Calculations on RbP2ON3 (P21) with a learned potential, which relaxed it where DFT didn't yield an average atomic volume at the MLIP-relaxed geometry of 14.40 A^3/atom, a MLIP formation energy of the MLIP-relaxed structure of -1.089 eV/atom and an energy above hull after MLIP-only relaxation of 8 meV per atom.

Calculations on WLi2S4 (I-4) with a learned potential, which relaxed it where DFT didn't yield an average atomic volume at the MLIP-relaxed geometry of 22.19 A^3/atom, a MLIP formation energy of the MLIP-relaxed structure of -0.876 eV/atom and an energy above hull after MLIP-only relaxation of 173 meV per atom.

With the learned potential PET-MAD, at its own relaxed structure and not DFT's, we obtain for In3Hf4 (P6/mmm) an average atomic volume at the MLIP-relaxed geometry of 21.17 A^3/atom, a MLIP formation energy of the MLIP-relaxed structure of -0.207 eV/atom and an energy above hull after MLIP-only relaxation of 31 meV per atom.

Calculations on Ni9Nb2Ti6Si2 (P-6m2) with the learned potential PET-OMATPES, at its own relaxed structure and not DFT's yield an average atomic volume at the MLIP-relaxed geometry of 13.00 A^3/atom, a MLIP formation energy of the MLIP-relaxed structure of -0.472 eV/atom and an energy above hull after MLIP-only relaxation of 65 meV per atom.

Calculations on Cu2K2O3 (Fmmm) with the learned potential PET-MAD, at its own relaxed structure and not DFT's yield an average atomic volume at the MLIP-relaxed geometry of 15.63 A^3/atom, a MLIP formation energy of the MLIP-relaxed structure of -0.977 eV/atom and an energy above hull after MLIP-only relaxation of 163 meV per atom.

With the learned potential PET-OMATPES, at its own relaxed structure and not DFT's, we obtain for FeNiAsO5 (C2/c) an average atomic volume at the MLIP-relaxed geometry of 11.70 A^3/atom, a MLIP formation energy of the MLIP-relaxed structure of -1.360 eV/atom and an energy above hull after MLIP-only relaxation of 9 meV per atom.

Calculations on AgKO2 (Cmcm) with the learned potential PET-MAD, at its own relaxed structure and not DFT's yield an average atomic volume at the MLIP-relaxed geometry of 18.62 A^3/atom, a MLIP formation energy of the MLIP-relaxed structure of -0.786 eV/atom and an energy above hull after MLIP-only relaxation of 12 meV per atom.

With the learned potential PET-MAD, at its own relaxed structure and not DFT's, we obtain for Rh3KGeAs2 (Immm) an average atomic volume at the MLIP-relaxed geometry of 23.22 A^3/atom, a MLIP formation energy of the MLIP-relaxed structure of -0.581 eV/atom and an energy above hull after MLIP-only relaxation of 89 meV per atom.